Computed values

HSE06 gives MoSrS4 (I4_1/amd, tetragonal) (+1.5% biaxial strain in the (001) plane) a strain normal to the (001) plane of -0.593 %.